DFT results

Formula, Symmetry, Theory, Result
Ni₂Ba, P6/mmm, r²SCAN, total magnetic moment per atom 0.00 μB/atom
P₂TeO₇, P1̄, r2SCAN+rVV10, atomic volume 12.5 Å³/atom